Simulation summary

## Al$_2$O$_3$(0001) (α phase, clean surface), surface Al atom (bonded to 5 O; 0.7 Å below the adsorbate-free surface's top heavy atom) beside intact adsorbed SnCl4, adsorption density 0.73 nm⁻²
r2SCAN ΔSCF on r2SCAN+rVV10 geometries results
remark: its lab check passed, but had no case like this; partly dissociated, with a bond stretched by over 18%; its calibration, in a metal, may not carry over; at best metastable, as a reacted form is lower
core-level Al 2p3/2 binding energy (from the vacuum level of the adsorbate-free surface, calibrated to one measured line): 78.51 eV

## AlN(0001) with 75% F coverage relative to the top-layer Al sites, surface Al atom (bonded to 3 N and F; 1.8 Å below the adsorbate-free surface's top heavy atom) beside intact adsorbed H2O, adsorption density 1.00 nm⁻²
PBEsol ΔSCF on r2SCAN+rVV10 geometries results
remark: its lab check passed, but had no case like this; the slab has an unscreened polarization field; the slab's own field lowers the top's lines by roughly 0.55 eV against the substrate's; its calibration, in a metal, may not carry over; a bond of the surface opens
core-level Al 2p3/2 binding energy (from the vacuum level of the adsorbate-free surface, calibrated to one measured line): 80.83 eV

## clean (111) surface of aluminum, surface Al atom (bonded to 8 Al, and to 2 O of the adsorbate; 0.2 Å above the adsorbate-free surface's top heavy atom) beside reacted dicobalt hexacarbonyl tert-butylacetylene (rearranged), adsorption density 0.91 nm⁻²
PBEsol ΔSCF on r2SCAN+rVV10 geometries results
remark: its lab check passed, but had no case like this; other products may be lower
core-level Al 2p3/2 binding energy (from the Fermi level, calibrated to one measured line): 73.61 eV
core-level Al 2p3/2 binding-energy shift (relative to the substrate's own line): 0.96 eV